Relaxed structures from a DFT study of an adatom of As on free-standing monolayer 2H-WSe2

They can include metastable forms and reference structures, such as a clean host or a free molecule. Learned potentials proposed many of the starting structures, and made any amorphous part.

A slab (AsSe72W36, charge +2, net moment 1 μB), relaxed in HSE06:
109
Lattice="19.7233 0 0 -9.8616 17.0809 0 0 0 19" pbc="T T F"
Se -0.005 1.904 6.686
Se 3.295 1.902 6.685
Se 6.573 1.896 6.681
Se 9.861 1.901 6.673
Se 13.151 1.898 6.672
Se 16.435 1.896 6.683
Se -1.643 4.744 6.677
Se 1.642 4.737 6.684
Se 4.932 4.746 6.679
Se 8.221 4.744 6.673
Se 11.504 4.743 6.671
Se 14.791 4.746 6.674
Se -3.289 7.589 6.673
Se -0.001 7.591 6.675
Se 3.29 7.589 6.674
Se 6.573 7.59 6.673
Se 9.861 7.593 6.672
Se 13.151 7.59 6.673
Se -4.932 10.439 6.677
Se -1.643 10.439 6.675
Se 1.642 10.436 6.673
Se 4.932 10.441 6.674
Se 8.221 10.436 6.677
Se 11.504 10.437 6.684
Se -6.571 13.278 6.686
Se -3.294 13.286 6.685
Se -0.002 13.288 6.674
Se 3.291 13.285 6.674
Se 6.579 13.287 6.687
Se 9.86 13.281 6.684
Se -8.219 16.13 6.748
Se -4.925 16.136 6.685
Se -1.641 16.133 6.679
Se 1.642 16.13 6.673
Se 4.929 16.136 6.678
Se 8.214 16.134 6.684
W 6.582 -0.001 8.349
W 9.867 0.005 8.338
W 13.143 0.002 8.339
W 8.218 2.847 8.34
W 11.508 2.845 8.336
W -1.65 2.854 8.349
W 4.936 2.855 8.349
W 14.789 2.851 8.34
W -3.286 5.692 8.338
W -0.002 5.696 8.342
W 3.286 5.694 8.342
W 6.58 5.694 8.338
W 9.864 5.696 8.336
W 13.144 5.692 8.336
W -4.93 8.542 8.339
W -1.648 8.539 8.337
W 1.647 8.538 8.337
W 4.932 8.543 8.337
W 8.216 8.537 8.338
W 11.507 8.533 8.34
W -6.571 11.38 8.349
W -3.287 11.382 8.342
W 0.002 11.391 8.337
W 3.284 11.387 8.337
W 6.578 11.38 8.342
W 9.857 11.386 8.349
W -1.644 14.234 8.342
W 1.646 14.231 8.337
W 4.928 14.239 8.342
W 6.571 17.077 8.349
W 3.335 0.027 8.363
W 19.674 0.029 8.363
W 1.647 2.84 8.355
W -4.934 14.241 8.355
W 8.223 14.238 8.355
W 11.506 14.174 8.362
Se -8.219 16.13 9.936
Se -0.012 1.925 10.024
Se 3.302 1.923 10.025
Se 6.584 1.902 10.01
Se 9.865 1.902 10.002
Se 13.147 1.899 10.003
Se 16.424 1.902 10.008
Se 8.224 4.746 10.002
Se 11.504 4.743 10
Se 14.789 4.749 10.002
Se -1.647 4.755 10.008
Se 1.642 4.751 10.007
Se 4.936 4.757 10.006
Se -3.289 7.59 10.002
Se 0 7.596 10.001
Se 3.29 7.594 10.002
Se 6.573 7.59 10.002
Se 9.86 7.589 10.003
Se 13.152 7.587 10.002
Se -4.925 10.43 10.009
Se -1.638 10.436 10.001
Se 1.642 10.436 10
Se 4.927 10.439 10.002
Se 8.214 10.427 10.008
Se 11.504 10.424 10.007
Se -6.556 13.262 10.025
Se -3.282 13.279 10.007
Se 0.002 13.286 10.003
Se 3.286 13.283 10.003
Se 6.567 13.28 10.005
Se 9.845 13.264 10.027
Se -4.903 16.132 10.026
Se -1.629 16.132 10.006
Se 1.642 16.13 10.002
Se 4.918 16.134 10.007
Se 8.192 16.129 10.027
As -8.219 16.119 12.329

A slab (AsSe72W36, charge -1), relaxed in r2SCAN+rVV10:
109
Lattice="19.7951 0 0 -9.8975 17.143 0 0 0 19" pbc="T T F"
Se -0.001 1.921 6.716
Se 3.301 1.921 6.716
Se 6.595 1.902 6.748
Se 9.897 1.903 6.75
Se 13.197 1.903 6.749
Se 16.5 1.902 6.747
Se -1.648 4.766 6.747
Se 4.948 4.766 6.748
Se 14.848 4.762 6.75
Se -4.944 10.474 6.748
Se 8.244 10.474 6.748
Se 11.548 10.48 6.748
Se -6.584 13.324 6.716
Se 9.884 13.324 6.716
Se -4.934 16.183 6.716
Se -1.646 16.187 6.747
Se 4.945 16.187 6.747
Se 8.233 16.183 6.716
Se 1.65 4.76 6.755
Se 8.247 4.762 6.75
Se 11.547 4.762 6.752
Se -3.297 7.62 6.755
Se 0.002 7.621 6.755
Se 3.298 7.621 6.755
Se 6.596 7.62 6.756
Se 9.896 7.62 6.75
Se 13.198 7.619 6.75
Se -1.647 10.476 6.755
Se 1.65 10.476 6.76
Se 4.947 10.476 6.755
Se -3.3 13.333 6.755
Se 0.001 13.331 6.755
Se 3.299 13.331 6.755
Se 6.6 13.334 6.755
Se -8.248 16.19 6.753
Se 1.65 16.187 6.755
W 3.338 0.022 8.375
W 9.895 -0.001 8.415
W 13.199 -0.001 8.415
W 19.757 0.022 8.375
W 1.65 2.835 8.403
W -1.635 2.857 8.404
W 4.935 2.857 8.405
W 8.247 2.856 8.412
W 11.547 2.855 8.415
W 14.847 2.856 8.411
W -3.298 5.712 8.415
W -0.003 5.714 8.416
W 3.302 5.715 8.416
W 6.597 5.712 8.416
W 9.896 5.715 8.415
W 13.198 5.715 8.415
W -4.949 8.573 8.416
W -1.647 8.572 8.421
W 1.65 8.57 8.422
W 4.947 8.573 8.421
W 8.249 8.573 8.416
W 11.547 8.572 8.412
W -6.591 11.44 8.405
W -3.3 11.425 8.416
W -0.001 11.429 8.422
W 3.301 11.429 8.422
W 6.6 11.426 8.417
W 9.891 11.44 8.405
W 11.548 14.241 8.375
W -4.967 14.296 8.403
W -1.647 14.287 8.416
W 1.65 14.283 8.42
W 4.947 14.288 8.416
W 8.267 14.297 8.403
W -3.306 17.13 8.405
W 6.605 17.13 8.404
Se -8.248 16.19 10.048
Se 0.004 1.883 10.077
Se 3.295 1.883 10.078
Se 6.588 1.898 10.068
Se 9.894 1.904 10.079
Se 13.2 1.904 10.078
Se 16.506 1.899 10.067
Se 1.65 4.743 10.071
Se -1.647 4.753 10.078
Se 4.946 4.753 10.079
Se 8.247 4.759 10.079
Se 11.547 4.761 10.078
Se 14.848 4.758 10.078
Se -3.3 7.617 10.081
Se 0 7.615 10.086
Se 3.299 7.615 10.086
Se 6.6 7.618 10.081
Se 9.9 7.621 10.079
Se 13.195 7.621 10.079
Se -4.954 10.482 10.079
Se -1.652 10.478 10.086
Se 1.65 10.476 10.086
Se 4.952 10.478 10.086
Se 8.254 10.482 10.079
Se 11.548 10.487 10.068
Se -6.615 13.348 10.078
Se -3.315 13.342 10.071
Se -0.003 13.335 10.086
Se 3.303 13.335 10.086
Se 6.615 13.343 10.071
Se 9.915 13.348 10.078
Se -4.969 16.198 10.078
Se -1.658 16.192 10.079
Se 1.65 16.192 10.08
Se 4.957 16.192 10.078
Se 8.269 16.198 10.077
As -8.245 16.189 12.284

A slab (AsSe72W36, charge -1, net moment 2 μB), relaxed in r2SCAN+rVV10:
109
Lattice="19.7951 0 0 -9.8975 17.143 0 0 0 19" pbc="T T F"
Se 0.003 1.902 6.57
Se 3.299 1.894 6.584
Se 6.596 1.903 6.57
Se 9.896 1.904 6.571
Se 13.197 1.903 6.57
Se 16.498 1.904 6.571
Se -1.647 4.763 6.572
Se 1.653 4.757 6.578
Se 4.946 4.757 6.579
Se 8.245 4.763 6.572
Se 11.547 4.762 6.57
Se 14.847 4.762 6.57
Se -3.297 7.62 6.572
Se 0.002 7.62 6.577
Se 3.299 7.619 6.578
Se 6.597 7.62 6.577
Se 9.895 7.62 6.572
Se 13.197 7.62 6.571
Se -4.949 10.479 6.569
Se -1.652 10.481 6.578
Se 1.65 10.476 6.578
Se 4.949 10.476 6.578
Se 8.251 10.481 6.579
Se 11.548 10.479 6.569
Se -6.598 13.348 6.575
Se -3.308 13.338 6.584
Se -0.005 13.333 6.578
Se 3.3 13.331 6.577
Se 6.604 13.333 6.578
Se 9.907 13.338 6.584
Se -8.235 16.183 6.574
Se -4.962 16.183 6.575
Se -1.652 16.189 6.57
Se 1.65 16.187 6.572
Se 4.95 16.187 6.572
Se 8.251 16.189 6.57
W 9.897 -0.002 8.234
W 13.197 -0.001 8.236
W 16.497 -0.002 8.234
W -1.648 2.857 8.234
W 1.646 2.851 8.242
W 4.953 2.85 8.242
W 8.247 2.857 8.234
W 11.548 2.857 8.234
W 14.846 2.857 8.234
W -3.299 5.714 8.236
W 0.001 5.713 8.239
W 3.299 5.715 8.243
W 6.597 5.713 8.24
W 9.898 5.714 8.236
W 13.197 5.714 8.234
W -4.948 8.572 8.234
W -1.649 8.572 8.239
W 1.65 8.572 8.243
W 4.949 8.572 8.243
W 8.248 8.572 8.239
W 11.546 8.572 8.234
W -6.598 11.437 8.224
W -3.306 11.429 8.242
W 0.001 11.428 8.243
W 3.299 11.428 8.243
W 6.598 11.428 8.243
W 9.905 11.428 8.242
W -1.653 14.291 8.242
W 1.649 14.285 8.239
W 4.95 14.285 8.239
W 8.252 14.292 8.242
W -9.889 17.138 8.224
W -3.307 17.139 8.224
W -8.234 14.294 8.26
W -4.962 14.293 8.26
W -6.599 17.126 8.26
Se -0.002 1.894 9.902
Se 3.299 1.903 9.912
Se 6.601 1.894 9.902
Se 9.897 1.904 9.897
Se 13.197 1.906 9.899
Se 16.497 1.904 9.897
Se -1.65 4.759 9.902
Se 1.649 4.757 9.905
Se 4.95 4.757 9.905
Se 8.248 4.759 9.902
Se 11.549 4.761 9.899
Se 14.845 4.761 9.899
Se -3.301 7.62 9.901
Se -0.001 7.618 9.904
Se 3.299 7.619 9.909
Se 6.6 7.618 9.905
Se 9.9 7.62 9.901
Se 13.197 7.62 9.897
Se -4.959 10.479 9.902
Se -1.654 10.477 9.904
Se 1.65 10.476 9.909
Se 4.949 10.476 9.909
Se 8.253 10.478 9.904
Se 11.558 10.479 9.902
Se -3.3 13.334 9.912
Se -0.003 13.336 9.904
Se 3.299 13.335 9.904
Se 6.602 13.336 9.905
Se 9.899 13.334 9.912
Se -6.598 13.355 9.946
Se -8.228 16.179 9.946
Se -4.967 16.18 9.946
Se -1.658 16.197 9.902
Se 1.648 16.192 9.902
Se 4.951 16.192 9.902
Se 8.256 16.197 9.902
As -6.602 15.235 12.431

A slab (AsSe72W36, charge -1), relaxed in HSE06:
109
Lattice="19.7233 0 0 -9.8616 17.0809 0 0 0 19" pbc="T T F"
Se -0.001 1.914 6.718
Se 3.288 1.914 6.717
Se 6.571 1.895 6.748
Se 16.44 1.896 6.748
Se -1.643 4.749 6.748
Se 4.93 4.749 6.748
Se -4.926 10.437 6.748
Se 8.214 10.437 6.748
Se 11.506 10.442 6.748
Se -6.561 13.276 6.717
Se 9.848 13.276 6.717
Se -8.217 16.131 6.747
Se -4.916 16.124 6.717
Se -1.64 16.129 6.748
Se 4.928 16.129 6.749
Se 8.204 16.125 6.718
Se 9.862 1.896 6.75
Se 13.149 1.896 6.751
Se 1.644 4.743 6.754
Se 8.217 4.745 6.75
Se 11.506 4.744 6.752
Se 14.794 4.745 6.751
Se -3.285 7.593 6.755
Se 0.001 7.593 6.755
Se 3.286 7.593 6.755
Se 6.573 7.593 6.755
Se 9.861 7.592 6.75
Se 13.15 7.592 6.75
Se -1.641 10.438 6.755
Se 1.644 10.438 6.759
Se 4.929 10.439 6.755
Se -3.288 13.286 6.754
Se 0.001 13.283 6.755
Se 3.287 13.283 6.755
Se 6.576 13.286 6.754
Se 1.644 16.129 6.755
W 3.322 0.02 8.371
W 9.86 0 8.412
W 13.151 0 8.413
W 19.69 0.019 8.371
W -1.631 2.846 8.402
W 1.644 2.827 8.399
W 4.918 2.847 8.401
W 8.217 2.846 8.408
W 11.505 2.845 8.412
W 14.794 2.846 8.409
W -3.286 5.692 8.413
W -0.002 5.694 8.413
W 3.29 5.694 8.412
W 6.574 5.692 8.412
W 9.861 5.694 8.411
W 13.15 5.694 8.412
W -4.931 8.542 8.412
W -1.641 8.541 8.417
W 1.644 8.539 8.418
W 4.929 8.542 8.417
W 8.219 8.542 8.412
W 11.506 8.541 8.408
W -6.568 11.399 8.401
W -3.288 11.385 8.413
W -0.001 11.388 8.419
W 3.289 11.388 8.419
W 6.576 11.385 8.413
W 9.856 11.398 8.401
W -4.948 14.244 8.399
W -1.642 14.236 8.413
W 1.644 14.231 8.417
W 4.93 14.236 8.413
W 8.235 14.244 8.399
W 11.506 14.195 8.372
W -3.294 17.069 8.401
W 6.582 17.07 8.402
Se -8.218 16.133 10.045
Se 0.005 1.874 10.07
Se 3.283 1.874 10.069
Se 6.564 1.892 10.061
Se 9.858 1.898 10.072
Se 13.152 1.898 10.072
Se 16.446 1.892 10.061
Se -1.641 4.736 10.071
Se 1.644 4.726 10.064
Se 4.929 4.736 10.071
Se 8.217 4.742 10.072
Se 11.505 4.745 10.072
Se 14.794 4.742 10.072
Se -3.288 7.591 10.074
Se 0 7.587 10.078
Se 3.287 7.588 10.078
Se 6.576 7.591 10.074
Se 9.864 7.594 10.072
Se 13.147 7.594 10.072
Se -4.936 10.445 10.072
Se -1.647 10.44 10.078
Se 1.644 10.438 10.079
Se 4.934 10.44 10.078
Se 8.224 10.445 10.071
Se 11.506 10.45 10.061
Se -6.592 13.301 10.07
Se -3.303 13.294 10.064
Se -0.003 13.287 10.078
Se 3.291 13.287 10.078
Se 6.59 13.294 10.064
Se 9.88 13.301 10.07
Se -4.954 16.14 10.069
Se -1.652 16.134 10.071
Se 1.644 16.133 10.074
Se 4.94 16.134 10.072
Se 8.242 16.139 10.07
As -8.222 16.139 12.283

A slab (AsSe72W36, charge -1, net moment 2 μB), relaxed in HSE06:
109
Lattice="19.7233 0 0 -9.8616 17.0809 0 0 0 19" pbc="T T F"
Se 0.003 1.895 6.525
Se 3.288 1.887 6.539
Se 6.572 1.895 6.525
Se 9.861 1.897 6.526
Se 13.149 1.897 6.525
Se 16.437 1.897 6.525
Se -1.641 4.745 6.527
Se 1.646 4.74 6.532
Se 4.928 4.74 6.532
Se 8.216 4.745 6.527
Se 11.505 4.745 6.525
Se 14.793 4.745 6.525
Se -3.285 7.593 6.527
Se 0.001 7.592 6.53
Se 3.287 7.591 6.531
Se 6.573 7.592 6.53
Se 9.86 7.593 6.526
Se 13.149 7.593 6.526
Se -4.932 10.442 6.525
Se -1.646 10.443 6.532
Se 1.643 10.438 6.531
Se 4.931 10.438 6.531
Se 8.221 10.443 6.531
Se 11.507 10.442 6.524
Se -6.574 13.302 6.53
Se -3.297 13.291 6.539
Se -0.005 13.285 6.532
Se 3.287 13.284 6.53
Se 6.58 13.285 6.531
Se 9.872 13.291 6.538
Se -8.203 16.123 6.53
Se -4.945 16.123 6.531
Se -1.647 16.131 6.525
Se 1.643 16.13 6.527
Se 4.932 16.13 6.526
Se 8.222 16.131 6.524
W 9.861 -0.001 8.186
W 13.149 0 8.187
W 16.437 0 8.185
W -1.642 2.846 8.185
W 1.64 2.841 8.192
W 4.935 2.842 8.192
W 8.217 2.846 8.186
W 11.506 2.847 8.185
W 14.792 2.847 8.185
W -3.287 5.694 8.187
W 0.001 5.693 8.19
W 3.287 5.694 8.192
W 6.573 5.693 8.19
W 9.862 5.694 8.187
W 13.149 5.693 8.185
W -4.931 8.542 8.186
W -1.643 8.542 8.19
W 1.644 8.541 8.192
W 4.93 8.541 8.192
W 8.218 8.541 8.189
W 11.505 8.542 8.185
W -6.575 11.398 8.176
W -3.294 11.387 8.192
W 0 11.387 8.193
W 3.287 11.387 8.192
W 6.574 11.387 8.192
W 9.868 11.387 8.191
W -8.204 14.242 8.212
W -4.945 14.242 8.213
W -1.646 14.24 8.193
W 1.643 14.233 8.19
W 4.932 14.233 8.189
W 8.221 14.24 8.191
W -9.852 17.075 8.176
W -6.575 17.065 8.212
W -3.296 17.075 8.177
Se -0.001 1.886 9.849
Se 6.576 1.887 9.85
Se 9.861 1.898 9.845
Se 13.149 1.899 9.847
Se 16.437 1.897 9.845
Se -1.643 4.742 9.848
Se 8.218 4.742 9.849
Se 11.506 4.744 9.847
Se 14.792 4.744 9.847
Se -3.289 7.593 9.849
Se 9.864 7.593 9.848
Se 13.149 7.592 9.845
Se -4.941 10.443 9.849
Se 11.515 10.442 9.849
Se -1.652 16.138 9.85
Se 1.642 16.133 9.849
Se 4.933 16.133 9.848
Se 8.227 16.139 9.849
Se 3.287 1.898 9.858
Se 1.643 4.74 9.851
Se 4.932 4.741 9.851
Se -0.001 7.591 9.851
Se 3.287 7.591 9.854
Se 6.576 7.591 9.851
Se -1.648 10.44 9.852
Se 1.644 10.438 9.854
Se 4.931 10.438 9.854
Se 8.222 10.44 9.851
Se -6.575 13.308 9.894
Se -3.287 13.285 9.858
Se -0.003 13.288 9.852
Se 3.288 13.287 9.851
Se 6.578 13.288 9.851
Se 9.861 13.285 9.857
Se -8.198 16.12 9.894
Se -4.95 16.121 9.894
As -6.577 15.183 12.476

A slab (AsSe72W36, charge -2, net moment 1 μB), relaxed in r2SCAN+rVV10:
109
Lattice="19.7951 0 0 -9.8975 17.143 0 0 0 19" pbc="T T F"
Se 0.002 1.905 6.737
Se 3.299 1.899 6.743
Se 6.596 1.905 6.737
Se 9.895 1.903 6.736
Se 13.196 1.904 6.738
Se 16.497 1.903 6.736
Se -1.648 4.762 6.74
Se 1.65 4.761 6.741
Se 4.948 4.761 6.741
Se 8.246 4.762 6.74
Se 11.545 4.762 6.736
Se 14.848 4.762 6.736
Se -3.297 7.617 6.737
Se 0.001 7.618 6.742
Se 3.299 7.618 6.746
Se 6.597 7.618 6.742
Se 9.895 7.617 6.737
Se 13.196 7.625 6.739
Se -4.939 10.47 6.71
Se -1.654 10.478 6.743
Se 1.649 10.474 6.741
Se 4.949 10.474 6.741
Se 8.252 10.478 6.743
Se 11.537 10.47 6.709
Se -3.29 13.326 6.711
Se 0.001 13.33 6.736
Se 3.299 13.331 6.741
Se 6.597 13.329 6.736
Se 9.887 13.326 6.711
Se -8.248 16.202 6.709
Se -4.95 16.202 6.709
Se -1.656 16.187 6.735
Se 1.648 16.188 6.736
Se 4.95 16.188 6.736
Se 8.253 16.186 6.735
Se -6.599 13.333 6.754
W -1.649 2.856 8.399
W 1.649 2.857 8.401
W 4.949 2.856 8.401
W 8.247 2.856 8.399
W 11.544 2.857 8.398
W 14.848 2.857 8.398
W -3.3 5.713 8.4
W 0.001 5.712 8.404
W 3.299 5.71 8.405
W 6.597 5.712 8.404
W 9.897 5.713 8.4
W 13.196 5.713 8.396
W -4.943 8.586 8.393
W -1.651 8.57 8.401
W 1.647 8.572 8.405
W 4.951 8.572 8.405
W 8.248 8.57 8.401
W 11.54 8.586 8.393
W -3.32 11.437 8.393
W 0 11.429 8.401
W 3.299 11.424 8.403
W 6.597 11.429 8.401
W 9.917 11.437 8.393
W 13.196 11.383 8.373
W -4.912 14.31 8.372
W -1.658 14.275 8.392
W 1.647 14.286 8.399
W 4.951 14.286 8.399
W 8.256 14.275 8.392
W 11.509 14.31 8.372
W -9.884 17.138 8.392
W -6.599 17.119 8.393
W -3.314 17.138 8.392
W -0.003 17.14 8.396
W 3.299 17.139 8.398
W 6.601 17.14 8.396
Se -6.599 13.334 10.045
Se 0.002 1.896 10.06
Se 3.299 1.887 10.056
Se 6.596 1.896 10.06
Se 9.896 1.9 10.059
Se 13.196 1.904 10.058
Se 16.496 1.9 10.059
Se -1.651 4.76 10.063
Se 1.649 4.757 10.067
Se 4.949 4.757 10.067
Se 8.249 4.76 10.063
Se 11.548 4.762 10.06
Se 14.845 4.762 10.06
Se -3.305 7.622 10.061
Se -0.003 7.619 10.066
Se 3.299 7.618 10.065
Se 6.6 7.618 10.066
Se 9.902 7.622 10.06
Se 13.196 7.628 10.051
Se -4.963 10.487 10.068
Se -1.664 10.484 10.056
Se 1.646 10.477 10.067
Se 4.952 10.477 10.067
Se 8.261 10.484 10.056
Se 11.561 10.487 10.069
Se -3.317 13.339 10.066
Se -0.007 13.334 10.061
Se 3.299 13.335 10.061
Se 6.605 13.334 10.061
Se 9.915 13.338 10.066
Se -8.246 16.172 10.068
Se -4.952 16.172 10.069
Se -1.659 16.185 10.053
Se 1.646 16.19 10.06
Se 4.952 16.19 10.059
Se 8.256 16.185 10.053
As -6.599 13.345 12.291

A slab (AsSe72W36, net moment 1 μB), relaxed in r2SCAN+rVV10:
109
Lattice="19.7951 0 0 -9.8975 17.143 0 0 0 19" pbc="T T F"
Se 0 1.927 6.772
Se 3.303 1.909 6.78
Se 6.601 1.906 6.785
Se 9.896 1.906 6.784
Se 13.194 1.907 6.783
Se 16.496 1.916 6.78
Se -1.651 4.766 6.79
Se 1.651 4.768 6.787
Se 4.95 4.765 6.786
Se 8.249 4.764 6.786
Se 11.548 4.765 6.787
Se 14.846 4.768 6.786
Se -3.299 7.62 6.792
Se -0.002 7.62 6.791
Se 3.298 7.621 6.788
Se 6.599 7.619 6.786
Se 9.899 7.62 6.787
Se 13.198 7.621 6.791
Se -4.948 10.475 6.792
Se -1.65 10.476 6.792
Se 1.646 10.474 6.788
Se 4.944 10.472 6.783
Se 8.249 10.477 6.788
Se 11.552 10.473 6.785
Se -6.596 13.33 6.79
Se -3.298 13.33 6.788
Se -0.004 13.331 6.786
Se 3.296 13.331 6.79
Se 6.585 13.322 6.76
Se 9.906 13.327 6.773
Se -8.222 16.179 6.76
Se -4.943 16.189 6.786
Se -1.649 16.189 6.786
Se 1.643 16.189 6.784
Se 4.925 16.183 6.756
Se 8.249 16.193 6.816
W 0.06 0.02 8.431
W 3.298 0.001 8.444
W 16.437 0 8.434
W 1.653 2.859 8.445
W 4.951 2.858 8.448
W 11.545 2.857 8.449
W 14.845 2.863 8.447
W 6.589 11.435 8.445
W 9.907 11.431 8.447
W 8.232 14.241 8.432
W -8.248 14.296 8.449
W 1.643 14.285 8.45
W 4.958 14.296 8.443
W 3.301 17.138 8.444
W 6.601 0.001 8.451
W 9.896 0.002 8.451
W -1.646 2.861 8.454
W 8.248 2.859 8.451
W -3.3 5.713 8.456
W 0 5.715 8.455
W 3.3 5.717 8.452
W 6.599 5.716 8.451
W 9.898 5.716 8.452
W 13.197 5.716 8.454
W -4.948 8.572 8.457
W -1.65 8.572 8.457
W 1.649 8.572 8.455
W 4.95 8.572 8.452
W 8.247 8.571 8.451
W 11.547 8.572 8.454
W -3.299 11.429 8.457
W 0 11.429 8.455
W 3.298 11.422 8.45
W 13.195 11.425 8.455
W -4.945 14.284 8.452
W -1.65 14.285 8.453
As 8.27 16.223 10.017
Se 0.008 1.904 10.117
Se 3.301 1.906 10.113
Se 6.599 1.906 10.115
Se 9.897 1.906 10.116
Se 13.197 1.903 10.11
Se 16.49 1.898 10.111
Se -1.649 4.761 10.121
Se 1.652 4.76 10.116
Se 4.95 4.762 10.116
Se 8.248 4.763 10.117
Se 11.547 4.761 10.117
Se 14.845 4.76 10.12
Se -3.299 7.618 10.122
Se 0.001 7.619 10.122
Se 3.301 7.62 10.118
Se 6.599 7.62 10.117
Se 9.896 7.621 10.118
Se 13.196 7.619 10.12
Se -4.949 10.477 10.122
Se -1.649 10.477 10.122
Se 1.65 10.477 10.12
Se 4.95 10.477 10.117
Se 8.247 10.482 10.109
Se 11.545 10.477 10.121
Se -6.602 13.337 10.115
Se -3.299 13.334 10.121
Se 0 13.334 10.12
Se 3.305 13.337 10.107
Se 6.597 13.337 10.117
Se 9.891 13.338 10.113
Se -8.242 16.194 10.123
Se -4.95 16.193 10.112
Se -1.649 16.192 10.117
Se 1.65 16.191 10.113
Se 4.944 16.187 10.123
Se 8.288 16.255 12.244

A slab (AsSe72W36, net moment 1 μB), relaxed in HSE06:
109
Lattice="19.7233 0 0 -9.8616 17.0809 0 0 0 19" pbc="T T F"
Se 0.002 1.92 6.762
Se 3.292 1.901 6.771
Se 6.578 1.898 6.774
Se 9.862 1.898 6.775
Se 13.149 1.899 6.777
Se 16.436 1.904 6.775
Se -1.645 4.746 6.782
Se 4.933 4.748 6.774
Se 8.22 4.746 6.776
Se 11.506 4.746 6.777
Se 14.792 4.749 6.776
Se 1.645 4.751 6.777
Se -3.287 7.591 6.782
Se -0.002 7.592 6.779
Se 3.286 7.593 6.777
Se 6.575 7.592 6.775
Se 9.863 7.592 6.777
Se 13.15 7.592 6.78
Se -4.93 10.438 6.781
Se -1.645 10.437 6.781
Se 1.64 10.436 6.777
Se 4.927 10.434 6.774
Se 8.219 10.439 6.778
Se 11.509 10.435 6.776
Se -6.574 13.282 6.781
Se -3.287 13.283 6.778
Se -0.003 13.283 6.776
Se 3.285 13.283 6.781
Se 6.562 13.273 6.755
Se 9.867 13.281 6.773
Se -8.195 16.122 6.759
Se -4.924 16.13 6.776
Se -1.643 16.13 6.776
Se 1.638 16.131 6.775
Se 4.912 16.126 6.753
Se 8.219 16.133 6.817
W 0.056 0.027 8.426
W 3.291 0.002 8.432
W 6.578 0.001 8.437
W 9.861 0.001 8.437
W 16.38 -0.001 8.43
W -1.637 2.847 8.442
W 1.648 2.849 8.433
W 4.934 2.849 8.434
W 8.219 2.848 8.437
W 11.503 2.847 8.437
W 14.792 2.854 8.436
W 0 5.695 8.441
W 3.289 5.696 8.438
W 6.576 5.694 8.437
W 9.862 5.694 8.438
W 13.149 5.694 8.44
W 16.434 5.693 8.443
W -4.93 8.54 8.443
W -1.643 8.54 8.443
W 1.642 8.54 8.44
W 4.932 8.539 8.438
W 8.217 8.539 8.437
W 11.506 8.541 8.44
W -3.287 11.387 8.442
W 0 11.387 8.44
W 3.285 11.381 8.437
W 6.566 11.392 8.434
W 9.869 11.385 8.436
W 13.147 11.385 8.442
W -8.215 14.242 8.44
W -4.928 14.232 8.44
W -1.644 14.233 8.439
W 1.637 14.234 8.437
W 4.94 14.242 8.433
W 8.193 14.188 8.43
W 3.288 17.073 8.434
As 8.254 16.162 10.017
Se 0.012 1.903 10.106
Se 3.292 1.9 10.096
Se 6.576 1.899 10.098
Se 9.861 1.899 10.099
Se 13.149 1.896 10.095
Se 16.429 1.895 10.098
Se -1.643 4.743 10.103
Se 1.647 4.744 10.098
Se 4.933 4.745 10.098
Se 8.219 4.745 10.099
Se 11.505 4.744 10.1
Se 14.79 4.744 10.104
Se -3.287 7.591 10.104
Se 0.001 7.591 10.104
Se 3.288 7.592 10.1
Se 6.575 7.591 10.1
Se 9.861 7.592 10.1
Se 13.148 7.591 10.103
Se -4.931 10.439 10.104
Se -1.643 10.439 10.103
Se 1.643 10.438 10.102
Se 4.93 10.437 10.099
Se 8.217 10.44 10.094
Se 11.505 10.437 10.104
Se -6.575 13.286 10.101
Se -3.287 13.286 10.103
Se -0.001 13.285 10.102
Se 3.29 13.287 10.091
Se 6.566 13.282 10.108
Se 9.857 13.283 10.098
Se -8.206 16.137 10.107
Se -4.929 16.134 10.097
Se -1.643 16.132 10.1
Se 1.642 16.132 10.098
Se 4.922 16.126 10.11
Se 8.281 16.186 12.247
